First-principles data

a-InGaZnO4 cooled at a rate of 270 × 10¹² K/s, O atom (bonded to 1 In, 1 Ga and 1 Zn; 2.77 Å from the defect) at an O vacancy (charge 0; the missing O was bonded to 1 In, 1 Ga and 2 Zn; nearest metals Ga at 1.7 Å, In at 1.8 Å, Zn at 2.5 Å, Zn at 2.6 Å and Ga at 3.4 Å)
functional: r²SCAN
remark: not checked against measurements; a learned potential made the glass; with the core hole its sign may differ
ΔEB(O 1s, initial state) with respect to the pristine-film O average: 0.01 eV
initial-state O 1s core-level binding energy shift relative to the same atom in the defect-free structure: -0.04 eV